{"formula": "gas-phase oxidative addition of SiH2Cl2 to [Ir(acac)(cod)] to give [IrH(SiHCl2)(acac)(cod)]", "case": "acac: acetylacetonate, cod: 1,5-cyclooctadiene", "xc": "ωB97X-D3(BJ)", "d(Si–H) of the broken bond in the product [Å]": 2.53, "Mayer bond order of the broken Si-H bond in the product": 0.08, "Ir–Si internuclear separation for the product's new bond [Å]": 2.30, "MBO(Ir–Si) for the new bond in the product": 0.92, "Ir–H internuclear separation for the product's new bond [Å]": 1.57, "MBO(Ir–H) for the new bond in the product": 0.84}
{"formula": "amorphous oxide with a metal composition of In:Ga:Zn = 1:1:4", "case": "Ga atom (bonded to 4 O; 3.46 Å from the defect) at an O vacancy (charge +2; the missing O was bonded to 1 In and 3 Zn; nearest metals Zn at 1.8 Å, Zn at 2.0 Å, Zn at 2.2 Å, In at 2.4 Å and Ga at 3.5 Å)", "xc": "LAK on r2SCAN geometries", "remark": "such values missed their lab check; a learned potential made the glass", "⁷¹Ga C_Q [MHz]": 9.7}
{"formula": "OH/H2O (3:1) on AlN(0001), one ligand per top Al atom", "case": "recoil ejection of Al(OH) from the surface, single 12.62 eV recoil event, entire Al(OH) fragment knocked perpendicularly away from the surface, initially held by 3 Al–N bonds with its Al atom 2.28 Å lower than the highest atom, lateral cell area 1.00 nm², 0 K", "xc": "r2SCAN molecular dynamics", "remark": "may be off, as the trajectory didn't conserve energy well", "Δr_max of the slab atoms as the ejected Al(OH) comes clear [Å]": 0.54}
{"formula": "CoSi2", "sg": "No. 225", "case": "In substitutional on Si, rich limits from the elemental reference phases or the onset of spontaneous vacancy formation, neglecting secondary compound phases", "xc": "PBEsol on r2SCAN geometries", "remark": "not checked against measurements; may not be converged with the cell's size", "In impurity formation energy in the Co-rich limit, referenced to bulk In [eV]": 1.34, "In impurity formation energy in the Si-rich limit, referenced to bulk In [eV]": 2.21}
{"formula": "BN", "case": "N PKA, hexagonal BN structure, atom with 3 B neighbours, 192 atoms at 0 K, lattice from r2SCAN+rVV10, recoil direction [0.76 -1 0.24 -0.22] (24° from a bond), passing 0.6 Å from the B atom 1.3 Å along the path, one run with a 32.6 eV recoil", "xc": "r2SCAN molecular dynamics", "ΔE_pot at 26.29 fs (relative to the pristine crystal) [eV]": 21.36, "ΔE_pot at 38.71 fs (relative to the pristine crystal) [eV]": 21.62, "ΔE_pot at 57.81 fs (relative to the pristine crystal) [eV]": 21.33, "ΔE_pot at 88.84 fs (relative to the pristine crystal) [eV]": 19.68, "ΔE_pot at 131.97 fs (relative to the pristine crystal) [eV]": 18.09, "ΔE_pot at 196.59 fs (relative to the pristine crystal) [eV]": 14.89}
{"formula": "two-dimensional WSe2 monolayer", "case": "one impact of a neutral 25 eV Ar atom, θi = 0° from the normal, aim point 0.1 Å off the center of the widest top-layer gap, impact parameter b = 1.81 Å (top Se) and 1.94 Å (top Se), T_slab = 0 K, depth = 0 at the topmost host atom, positive downward", "xc": "r2SCAN molecular dynamics", "remark": "one trajectory, not a mean", "Ek(projectile) at t = 1.2 fs [eV]": 25.02, "Ek(projectile) at t = 7.1 fs [eV]": 24.90, "Ek(projectile) at t = 13.1 fs [eV]": 24.08, "Ek(projectile) at t = 19.2 fs [eV]": 20.97, "Ek(projectile) at t = 26.1 fs [eV]": 13.75, "Ek(projectile) at t = 27.7 fs [eV]": 11.93}
{"formula": "beta-Ga2O3", "sg": "C2/m", "case": "Na on Ga's site, on the Ga site with 6 O neighbours at a mean 2.00 Å, net spin 0 μB at charge 0 and 1 μB at charge -1", "xc": "HISS", "remark": "a lower electronic state was found; such values missed their lab check", "ΔE_rel at q = 0, initial geometry q = -1 [eV]": 3.24}
{"formula": "Cu", "sg": "Fm-3m", "case": "Ni on Cu's site at the 1/2⟨110⟩ 60° dislocation, Burgers vector 1/2⟨110⟩, line along ⟨110⟩, glide plane (111), one defect per 7.6 Å of line", "xc": "PBEsol", "Ni nearest-neighbour distance in bulk [Å]": 2.51, "Lowdin charge of Ni, bulk [e]": 0.01}
{"formula": "the gas-phase dissociative ionization e⁻ + La(vinyl)3 → La(vinyl)2⁺ + C2H3 + 2 e⁻", "xc": "PBE0-D3(BJ)//ωB97X-D3(BJ)", "remark": "not checked against measurements", "thermodynamic threshold (T = 0 K) [eV]": 7.99}
{"formula": "diamond (C)", "case": "Mg-vacancy complex, charge -3, spin 1/2, about Ci symmetry, nucleus: C with 3 C at 1.49 to 1.51 Å and 1 Mg at 2.06 Å, 2.75 Å from the atom with the most spin, mean of 2 alike", "xc": "r2SCAN on HSE06 geometries", "remark": "in a test radical the isotropic part was over 25% off the all-electron value", "¹³C Fermi contact term a [MHz]": 66.0, "dipolar part of the ¹³C hyperfine interaction, (A∥ − A_iso)/2 [MHz]": 19.2}
{"formula": "amorphous Ga-Zn-O with Ga:Zn = 2:1", "case": "O atom (bonded to 2 Ga and 2 Zn; 2.78 Å from the defect) at interstitial H (charge -1; as H on metal; nearest metals Ga at 1.5 Å, Ga at 2.5 Å, Ga at 2.8 Å, Ga at 3.0 Å and Ga at 3.1 Å)", "xc": "HSE06 on r2SCAN geometries", "remark": "such values missed their lab check; a learned potential made the glass; usually not the lowest form at this charge", "nuclear quadrupole coupling constant C_Q of ¹⁷O [MHz]": -4.43}
{"formula": "gas-phase dissociative ionization e⁻ + CrCp(CO)2(NO) → CrCp(CO)2⁺ + NO + 2 e⁻", "xc": "r2SCAN-D4//ωB97X-D3(BJ)", "remark": "not checked against measurements; the double hybrid and the other functionals disagree", "thermodynamic threshold (T = 0 K) [eV]": 10.07}
{"formula": "hydroxylated rutile SnO2(110), with 4.7 terminal OH and 4.7 bridging OH per nm²", "case": "ordered monolayer of the aminosilane C12H29NSi (O-H* + R-SiMe2(NMe2) → O-SiMe2R* + HNMe2, R = octyl)", "xc": "rev-vdW-DF2", "remark": "this kind of calculation missed its lab check; sensitive to the slab's thickness", "surface coverage giving the lowest energy per molecule, out of 2.33 and 3.11 [molecules/nm²]": 2.33}
{"formula": "HCl on Ni-terminated δ-Ni2Si(100) (b < a < c setting) with 2.9 PF3 nm⁻² preadsorbed", "case": "1.05 nm² surface supercell", "xc": "optB88-vdW//rev-vdW-DF2", "remark": "the same calculation in rev-vdW-DF2 missed its lab check on clean surfaces", "surface binding energy of the adsorbate, Eb (negative if bound) [eV]": -0.54}
{"formula": "NbP", "sg": "I41md", "case": "free-standing 1.09 nm thick (112) film, 10 atomic layers, unlike faces with the top one Nb-terminated, with 3.4 F atoms/nm² adsorbed in an ordered layer on the top face", "xc": "PBEsol on rescaled r2SCAN geometries", "remark": "this method missed its lab check on elements' work functions", "(Φ_top + Φ_bottom)/2 [eV]": 4.48}
{"formula": "amorphous Ga-Zn-O with Ga:Zn = 1:5", "case": "O atom (bonded to 1 Ga and 3 Zn; 3.36 Å from the defect) (the higher in coupling of 2 such) at an O vacancy (charge +2; the missing O was bonded to 2 Ga and 1 Zn; nearest metals Ga at 1.9 Å, Zn at 2.2 Å, Zn at 3.3 Å, Zn at 3.5 Å and Zn at 3.5 Å)", "xc": "HSE06 on r2SCAN geometries", "remark": "such values missed their lab check; a learned potential made the glass; includes a lasting rearrangement of the glass", "nuclear quadrupole coupling constant C_Q of ¹⁷O [MHz]": 2.61}